DFT results

[PBEsol+U] Mg3Zn3S2Te4 [P1] (remark: doubtful: it includes the strain energy of another functional's geometry): energy of mixing from Zn3STe2 and Mg3STe2 in the Imm2 structure = 33.34 meV/atom
[r2SCAN+rVV10] MgZn5S2Te4 [Cm]: energy of mixing from Zn3STe2 and Mg3STe2 in the Imm2 structure = -7.516 meV/atom